| Formula | Symmetry | Method | Remark | Magnetic moment per atom [Bohr magnetons per atom] |
|---|---|---|---|---|
| Eu1 K1 O3 Pd1 | C2/m, No. 12 | r2SCAN meta-GGA | the magnetic order is undecided | 1.00 |
| lithium orthotitanate | P4̄2₁c, No. 114 | r2SCAN meta-GGA | - | 0.00 |
| Ba2 Cd1 O2 S2 Zn1 | I4̄m2, No. 119 | r2SCAN meta-GGA | - | 0.00 |
| Mg3UN4 | I4/mmm | DFT (PBE) | - | 0.00 |
| Fe1 H5 Zr2 | I4cm, No. 108 | r2SCAN meta-GGA | - | 0.00 |
| Cl4 Hg2 Ne1 | I4̄, No. 82 | r2SCAN+rVV10 | - | 0.00 |
| Al1 Mn2 Rh2 | I4/mmm, No. 139 | r2SCAN meta-GGA | - | 0.00 |
| cesium auride oxide | P6₃/mmc, No. 194 | r2SCAN meta-GGA | - | 0.00 |
| Be2 Hf1 | P6/mmm, No. 191 | DFT (PBE) | - | 0.00 |
| K2 Ni1 Se2 | Immm, No. 71 | r2SCAN+rVV10 | - | 0.00 |
| Er1 Pb1 Pd1 | P6̄2m, No. 189 | DFT (PBE) | 4f moments left out | 0.00 |
| Rb2AgFeCl6 | P-3m1 | r2SCAN+U+rVV10 | - | 0.00 |
| Cu1 O1 Rb1 | Cmcm, No. 63 | DFT (PBE) | - | 0.00 |
| MnTeO4 | I-4 | r2SCAN+U | - | 0.00 |
| Ba2 O6 Re1 Ti1 | P4/mmm, No. 123 | r2SCANh | - | 0.00 |
| Mn1 Pd2 Zn1 | I4/mmm, No. 139 | r2SCAN meta-GGA | - | 0.00 |